## As17 Si4 Sm18 in R-3m, no. 166
r²SCAN results
formation energy: -1.60 eV per atom

## K3Ta(O2)4 in I-42m
PBE0 results
formation energy: -1.45 eV per atom

## VCr2C2H in P-3m1, no. 164
r²SCAN results
formation energy: -0.23 eV per atom

## B36 N36 Ni1 in C2/m, no. 12
vdW-DF-cx results
formation energy: -1.27 eV per atom

## Ac2 F2 Si1 in P-3m1, no. 164
r2SCAN+rVV10 results
formation energy: -2.68 eV per atom

## S1 Ti3 in Cmcm, no. 63
r²SCAN results
formation energy: -0.92 eV per atom

## HfGe4O10 in Pbcn
r²SCAN results
formation energy: -2.18 eV per atom

## Ga18 Mg11 S36 in P1, no. 1
r²SCAN results
formation energy: -1.07 eV per atom